Calculated properties

1. CdZn3P8 (P1): LDA (remark: doubtful: it includes the strain energy of another functional's geometry) CdP2–ZnP2 mixing energy (Pna21 endmembers as reference) 10.21 meV/atom